{"formula": "bare Ir(111) surface", "case": "ordered monolayer of the phosphonic acid C11H23O3P (R-PO(OH)2 → RPO3H* + ½ H2, R = undec-10-enyl), 3.93 molecules per square nanometre, with 1 in the computational cell", "xc": "optB88-vdW on rev-vdW-DF2 geometries", "remark": "not checked against measurements; a thicker slab probably binds a little more strongly", "ΔE_rxn per molecule (vs uncoated surface + gas, negative if favourable) [eV]": -2.53}
{"formula": "bare wurtzite ZnO(10-10)", "case": "ordered monolayer of the thiol C12H23F3S (R-SH → RS* + H*, R = 12,12,12-trifluorododecyl, H* on a surface anion), 3.98 molecules per nm², 2 per cell", "xc": "BEEF-vdW on rev-vdW-DF2 geometries", "remark": "not checked against measurements", "ΔE_rxn per molecule (vs uncoated surface + gas, negative if favourable) [eV]": -2.39}
{"formula": "bare Ta(110) surface", "case": "ordered monolayer of the thiol C18H38S (R-SH → RS* + ½ H2, R = octadecyl), 5.21 molecules per square nanometre, with 2 in the computational cell", "xc": "rev-vdW-DF2", "remark": "not checked against measurements", "ΔE_rxn per molecule (vs uncoated surface + gas, negative if favourable) [eV]": -4.04, "reaction energy per unit area relative to the uncoated surface and gas-phase molecules (negative = favorable) [eV/nm²]": -21.1, "substrate work function before coating [eV]": 5.02}
{"formula": "bare Cu(100) surface", "case": "ordered monolayer of the amine C10H6F17N (R-NH2 → RNH2*, R = 1H,1H,2H,2H-perfluorodecyl), 3.16 molecules per square nanometre, with 1 in the computational cell", "xc": "BEEF-vdW on rev-vdW-DF2 geometries", "remark": "not checked against measurements", "ΔE_rxn per molecule (vs uncoated surface + gas, negative if favourable) [eV]": -1.24, "substrate work function before coating [eV]": 4.73}
{"formula": "bare ZrN(100)", "case": "ordered monolayer of the amine C12H27N (R-NH2 → RNH2*, R = dodecyl), 3.18 molecules per nm², 1 per cell", "xc": "optB88-vdW on rev-vdW-DF2 geometries", "remark": "not checked against measurements", "ΔE_rxn per molecule (vs uncoated surface + gas, negative if favourable) [eV]": -2.38}
{"formula": "bare Al(111) surface", "case": "ordered monolayer of the sulfonic acid C6H6O3S (R-SO3H → RSO3* + ½ H2, R = phenyl), 4.84 molecules per square nanometre, with 2 in the computational cell", "xc": "rev-vdW-DF2", "remark": "not checked against measurements; a thicker slab binds a little more weakly", "ΔE_rxn per molecule (vs uncoated surface + gas, negative if favourable) [eV]": -2.23, "reaction energy per unit area relative to the uncoated surface and gas-phase molecules (negative = favorable) [eV/nm²]": -10.8}
{"formula": "bare Ni(111) surface", "case": "ordered monolayer of the carboxylic acid C7H5F9O2 (R-COOH → RCOO* + ½ H2, R = 1H,1H,2H,2H-perfluorohexyl), 2.4 molecules per square nanometre, with 1 in the computational cell", "xc": "r2SCAN+rVV10 on rev-vdW-DF2 geometries", "remark": "not checked against measurements", "ΔE_rxn per molecule (vs uncoated surface + gas, negative if favourable) [eV]": -1.65, "substrate work function before coating [eV]": 5.04}
{"formula": "bare Co(0001) surface", "case": "ordered monolayer of the thiol C12H10S (R-SH → RS* + ½ H2, R = biphenyl-4-yl), 3.81 molecules per square nanometre, with 2 in the computational cell", "xc": "rev-vdW-DF2", "remark": "not checked against measurements", "ΔE_rxn per molecule (vs uncoated surface + gas, negative if favourable) [eV]": -2.36, "reaction energy per unit area relative to the uncoated surface and gas-phase molecules (negative = favorable) [eV/nm²]": -9.0, "substrate work function before coating [eV]": 5.23}
{"formula": "bare Ag(111) surface", "case": "ordered monolayer of the thiol C7H8S (R-SH → RS* + ½ H2, R = benzyl), 3.47 molecules per square nanometre, with 1 in the computational cell", "xc": "r2SCAN+rVV10 on rev-vdW-DF2 geometries", "remark": "not checked against measurements; without the metal adatoms that real thiolates bind", "ΔE_rxn per molecule (vs uncoated surface + gas, negative if favourable) [eV]": -1.22}
{"formula": "bare Ti(0001) surface", "case": "ordered monolayer of the phosphonic acid C8H19O3P (R-PO(OH)2 → RPO3H* + ½ H2, R = octyl), 3.37 molecules per square nanometre, with 1 in the computational cell", "xc": "BEEF-vdW on rev-vdW-DF2 geometries", "remark": "not checked against measurements; r2SCAN+rVV10's magnetism here may be an artefact; a packing that reacted further is lower, so the layer may not last; without spin, though the layer may be magnetic", "ΔE_rxn per molecule (vs uncoated surface + gas, negative if favourable) [eV]": -3.96}